Calculated properties

At the r²SCAN level, Au3InMg (space group Cm) shows an absorptive part ε_2 of the interband dielectric function averaged from 800 to 2500 nm of 51. According to r²SCAN, Mn2Co2Ni2InGa (space group P-4m2) has an absorptive part ε_2 of the interband dielectric function averaged from 800 to 2500 nm of 8.9. According to r²SCAN, Au5Zn (space group C2/m) has an absorptive part ε_2 of the interband dielectric function averaged from 800 to 2500 nm of 21. At the r²SCAN level, AsYZr (space group I4/mmm) shows an absorptive part ε_2 of the interband dielectric function averaged from 800 to 2500 nm of 29. According to r²SCAN, Ga3Ir4TiY2 (space group P-4m2) has an absorptive part ε_2 of the interband dielectric function averaged from 800 to 2500 nm of 33. At the r²SCAN level, Pd8ScTe2 (space group Immm) shows an absorptive part ε_2 of the interband dielectric function averaged from 800 to 2500 nm of 32. At the r²SCAN level, LaYIr2P2O2 (space group P4mm) shows an absorptive part ε_2 of the interband dielectric function averaged from 800 to 2500 nm of 3.9. According to r²SCAN, Au2Ta2V (space group I4/mmm) has an absorptive part ε_2 of the interband dielectric function averaged from 800 to 2500 nm of 28. At the r²SCAN level, BaAgSi2 (space group Cmcm) shows an absorptive part ε_2 of the interband dielectric function averaged from 800 to 2500 nm of 22. At the r²SCAN level, La2PdGe3 (space group Pmm2) shows an absorptive part ε_2 of the interband dielectric function averaged from 800 to 2500 nm of 29. At the r²SCAN level, CaSn2Sr (space group Pmc2_1) shows an absorptive part ε_2 of the interband dielectric function averaged from 800 to 2500 nm of 7.9. At the r²SCAN level, HfPSbTi (space group P-3m1) shows an absorptive part ε_2 of the interband dielectric function averaged from 800 to 2500 nm of 35. At the r²SCAN level, Ag3Au12Al (space group P4/mmm) shows an absorptive part ε_2 of the interband dielectric function averaged from 800 to 2500 nm of 26. According to r²SCAN, Ir7Sc3Si4 (space group C2/m) has an absorptive part ε_2 of the interband dielectric function averaged from 800 to 2500 nm of 37. At the r²SCAN level, Eu3N6Ta2 (space group I4/mmm) shows an absorptive part ε_2 of the interband dielectric function averaged from 800 to 2500 nm of 4.1. At the r²SCAN level, Au2InPd2 (space group C2/m) shows an absorptive part ε_2 of the interband dielectric function averaged from 800 to 2500 nm of 11. According to r²SCAN, Nb5Ru6Al (space group Immm) has an absorptive part ε_2 of the interband dielectric function averaged from 800 to 2500 nm of 38. According to r²SCAN, HfZr2Ni4Si4 (space group Immm) has an absorptive part ε_2 of the interband dielectric function averaged from 800 to 2500 nm of 32. At the r²SCAN level, PdSSe2Y4 (space group P2/m) shows an absorptive part ε_2 of the interband dielectric function averaged from 800 to 2500 nm of 22. At the r2SCAN+U level, F12Mn4Sr (space group Im-3m) shows an absorptive part ε_2 of the interband dielectric function averaged from 800 to 2500 nm of 2.5. According to r²SCAN, Ir2Pt5Rh5 (space group C2/m) has an absorptive part ε_2 of the interband dielectric function averaged from 800 to 2500 nm of 74. According to r²SCAN, CuRh3Y4 (space group P4/mmm) has an absorptive part ε_2 of the interband dielectric function averaged from 800 to 2500 nm of 31. According to r²SCAN, Zr4SiC2Sb (space group P-6m2) has an absorptive part ε_2 of the interband dielectric function averaged from 800 to 2500 nm of 30. According to r²SCAN, Mo2NbTa (space group P4/mmm) has an absorptive part ε_2 of the interband dielectric function averaged from 800 to 2500 nm of 32. At the r²SCAN level, TeY2Zn2 (space group P-6m2) shows an absorptive part ε_2 of the interband dielectric function averaged from 800 to 2500 nm of 26. According to r²SCAN, AlHf4Zn (space group C2/m) has an absorptive part ε_2 of the interband dielectric function averaged from 800 to 2500 nm of 23. At the r2SCAN+rVV10 level, Bi3Pt2Sn (space group Pm) shows an absorptive part ε_2 of the interband dielectric function averaged from 800 to 2500 nm of 34. According to r2SCAN+rVV10, InSb2Te4 (space group Cmcm) has an absorptive part ε_2 of the interband dielectric function averaged from 800 to 2500 nm of 42. At the r²SCAN level, AlHf4Si (space group I422) shows an absorptive part ε_2 of the interband dielectric function averaged from 800 to 2500 nm of 30. According to r²SCAN, B5MgRh6 (space group C2/m) has an absorptive part ε_2 of the interband dielectric function averaged from 800 to 2500 nm of 25. At the r²SCAN level, La2Cu2Sn3 (space group Cmcm) shows an absorptive part ε_2 of the interband dielectric function averaged from 800 to 2500 nm of 27. At the r²SCAN level, AuIrSe3Sn (space group Cmcm) shows an absorptive part ε_2 of the interband dielectric function averaged from 800 to 2500 nm of 12.